DFT results

[r²SCAN] zinc-blende GaAs (space group No. 216), beryllium–lithium defect pair (Be_Ga–Li_i), charge 0, atom: Li with 1 Be at 2.41 Å, 3 Ga at 2.60 Å and 6 As at 2.68 to 2.89 Å, part of the defect: QTAIM atomic charge of Li in the ground state = 0.85 e